First-principles data

compound  symmetry  case  functional  tensile surface stress averaged over directions [N/m]
(100) cubic ZrNi4Ag surface  F-43m  terminated by half a layer of Ag over 2 Ni  r2SCAN meta-GGA  1.9
(101) orthorhombic YPt2Si surface  Pnma  terminated by Y over Y and Pt2Si  r2SCAN meta-GGA  0.7
(001) triclinic GaV2O5 surface  P-1  terminated by half a layer of O over 2 O and GaVO2  r2SCAN meta-GGA  0.4
Y5ScMg4  P4/mmm  (101) surface, ending in YMg over YMg and YSc  r2SCAN meta-GGA  1.5